RPBE//rev-vdW-DF2 predicts that the reaction Ni(tmeda)Cl2(g) + 3/2 Si2H6(g) → NiSi2(s) + tmeda(g) + SiCl2(g) + 9/2 H2(g) (tmeda: tetramethylethylenediamine) (remark: this method missed its lab check, putting depositions too far uphill) has an electronic reaction energy of -0.90 eV, a reaction free energy with each gas at 1 bar (200 °C) of -3.54 eV, a reaction free energy with each gas at 1 bar (300 °C) of -4.03 eV and a reaction free energy with each gas at 1 bar (400 °C) of -4.52 eV.